Simulation summary

| Compound | Space group | Case | Theory | Remark | Density of states within about 0.4 eV of the Fermi energy [states/eV per atom] |
|---|---|---|---|---|---|
| GeSSe | P3̄m1 | indium on the germanium site (next to 6 S), 1 in 8 | PBE+D3(BJ) | doubtful | 0.292 |
| HfTi₂NbN₄ | Pmm2 | neutral vacancy on the niobium sublattice, 32-atom cell | PBE | - | 0.385 |
| Ta₃NbC₄ | Pm3̄m | vanadium on the niobium site, 1 in 4 | PBE | - | 0.361 |
| Ta₃CN₂ | P6̄m2 | - | PBE | - | 0.401 |
| body-centered cubic molybdenum | - | - | rSCAN | - | 0.602 |
| Hf₂WTiO₈ | Cmmm | - | LDA | doubtful | 0.511 |
| Si₃C | P3m1 | neutral hydrogen in an interstitial position, 36-atom cell | r2SCAN | - | 0.155 |
| Co₃NiSi₈ | Pmmm | neutral vacancy on the cobalt sublattice (site 2 of 2), 24-atom cell | WC | - | 0.264 |
| LaRhGe3 | I4mm | - | PBEsol | - | 0.334 |
| HfZrCN | R3m | - | PBEsol | - | 0.243 |
| Li₂In₂TaNb₃N₈ | C222 | - | PBE | doubtful: the average over energy may be far from the value at the Fermi level itself, and can even change the other way | 0.271 |
| MgGa2P2 | P63/mmc | Y substituting for Mg, 25% Y | PBEsol | - | 0.155 |